Computed values

r2SCAN+rVV10 run on Y-Nb co-doped m-HfO2 (P21/c), 12.5 cat% Y and 12.5 cat% Nb, zero pressure, one Hf24Y4Nb4O64 SQS finished: average Bader charge per Y atom = 2.23 e, average Bader charge per Hf atom = 2.72 e, average Bader charge per Nb atom = 2.88 e, average Bader charge per O atom = -1.34 e
r2SCAN+rVV10 run on Pca21-phase Hf0.5Zr0.5O2 doped with 3.12% Y and 3.12% Ga (cation-site basis) and containing 1.56% compensating O vacancies (O-site basis), zero pressure, one Hf15Zr15YGaO63 SQS finished: average Bader charge per Y atom = 2.25 e, average Bader charge per Hf atom = 2.73 e, average Bader charge per Zr atom = 2.68 e, average Bader charge per Ga atom = 1.99 e, average Bader charge per O atom = -1.36 e
r2SCAN+rVV10 run on monoclinic HfO2 of space group P21/c doped with Y (3.12% of cation sites) and Gd (3.12% of cation sites), compensated by vacancies on 1.56% of O sites, zero pressure, one Hf30YGdO63 SQS finished: average Bader charge per Y atom = 2.24 e, average Bader charge per Hf atom = 2.72 e, average Bader charge per Gd atom = 2.17 e, average Bader charge per O atom = -1.36 e
r2SCAN+rVV10 run on polar o-HfO2 with 6.25% of the cations replaced by Y and 1.56% of the O sites left vacant as compensation, (001) film, in-plane biaxial strain +3%, a single quasi-random Hf30Y2O63 configuration finished: average Bader charge per Y atom = 2.25 e, average Bader charge per Hf atom = 2.73 e, average Bader charge per O atom = -1.37 e
r2SCAN+rVV10 run on monoclinic (P21/c) HfO2 with Y on 12.5% of the cation sites and compensating vacancies on 3.12% of the O sites, with the dopants filling adjacent cation planes in turn, normal to the polar phase's a axis, Hf28Y4O62 periodic cell, no epitaxial constraint, relaxed lattice finished: average Bader charge per Y atom = 2.23 e, average Bader charge per Hf atom = 2.72 e, average Bader charge per O atom = -1.37 e
r2SCAN+rVV10 run on Y-Ta co-doped m-ZrO2 (P21/c), 12.5 cat% Y and 12.5 cat% Ta, zero pressure, one Zr24Y4Ta4O64 SQS finished: average Bader charge per Y atom = 2.23 e, average Bader charge per Zr atom = 2.68 e, average Bader charge per Ta atom = 3.03 e, average Bader charge per O atom = -1.33 e
r2SCAN+rVV10 run on polar orthorhombic (Pca21) Hf0.5Zr0.5O2 with Y on 6.25% of the cation sites and compensating vacancies on 1.56% of the O sites, clamped to the polar phase's (111) plane at 0% biaxial strain, in its own lowest orientation, one quasi-random Hf15Zr15Y2O63 cell finished: average Bader charge per Y atom = 2.24 e, average Bader charge per Hf atom = 2.73 e, average Bader charge per Zr atom = 2.69 e, average Bader charge per O atom = -1.36 e
r2SCAN+rVV10 run on Y-doped antipolar orthorhombic Pbca ZrO2 with 6.25% Y on the cation sites and 1.56% charge-compensating O vacancies on the O sites, epitaxial constraint: polar phase (111), biaxial strain +1%, orientation of lowest energy for this phase, 1 SQS, Zr30Y2O63 finished: average Bader charge per Y atom = 2.24 e, average Bader charge per Zr atom = 2.69 e, average Bader charge per O atom = -1.35 e